First-principles data

Task: estimate the GGA-PBE result for rhombohedral CsGeCl<sub>3</sub> (R3m) (remark: doubtful).
Answer: relative permittivity ε<sub>r</sub> (electronic contribution, averaged over directions) 5.315 and static refractive index n(0) averaged over directions 2.305

Q: What does LDA give for tetragonal BaS<sub>2</sub> (I4/mmm) (remark: doubtful)?
A: The relative permittivity ε<sub>r</sub> (electronic contribution, averaged over directions) is 5.209 and the static refractive index n(0) averaged over directions is 2.282.

Task: estimate the GGA-PBE result for orthorhombic AlGaScN<sub>3</sub> (Imm2).
Answer: relative permittivity ε<sub>r</sub> (electronic contribution, averaged over directions) 8.027 and static refractive index n(0) averaged over directions 2.833

Q: What does GGA-PBE give for tetragonal ordered Hf<sub>0.5</sub>Zr<sub>0.5</sub>O<sub>2</sub> (P-4m2) ((001) biaxial strain, ε = +1.5%)?
A: The relative permittivity ε<sub>r</sub> (electronic contribution, averaged over directions) is 5.258.